[r2SCAN shifted to the HSE06 gap] PmPuO4 [R-3m]: refractive index for 589 nm light polarised normal to the c axis = 2.45, nc(589 nm) = 2.48
[r2SCAN shifted to the HSE06 gap] WNpRbO6 [#74]: refractive index along the a axis at 589 nm = 2.34, index of refraction for b-polarized light (589 nm) = 2.29, nc(589 nm) = 2.43
[r2SCAN+rVV10 shifted to the HSE06 gap] TbGdRb2Te4 [#164]: refractive index for 589 nm light polarised normal to the c axis = 2.91, nc(589 nm) = 2.63
[r2SCAN+rVV10 shifted to the HSE06 gap] Rb2CdThS4 [P2/m]: RI (λ = 589 nm, ⊥ ab plane) = 2.24, refractive index along the a axis at 589 nm = 2.36, index of refraction for b-polarized light (589 nm) = 2.39
[r2SCAN+rVV10 shifted to the HSE06 gap] Na3Mg2PaTe6 [C2/m]: RI (λ = 589 nm, ⊥ ab plane) = 2.78, index of refraction for b-polarized light (589 nm) = 3.12, refractive index along the a axis at 589 nm = 3.12
[r2SCAN+rVV10 shifted to the HSE06 gap] C16H12FNO5S [#2]: index of refraction at 589 nm along a principal axis tilted 53° from b = 1.65, index of refraction at 589 nm along a principal axis tilted 38° from b = 1.79, principal refractive index at 589 nm (33° from a) = 1.87
[r2SCAN shifted to the HSE06 gap with spin–orbit coupling] ThFr2F6 [#71]: refractive index along the a axis at 589 nm = 1.54, index of refraction for b-polarized light (589 nm) = 1.54, nc(589 nm) = 1.55
[r2SCAN shifted to the HSE06 gap] Np3HgTl2O12 [#12]: principal refractive index at 589 nm (11° from a) = 2.16, index of refraction for b-polarized light (589 nm) = 2.24, refractive index (589 nm, 40° from c) = 2.29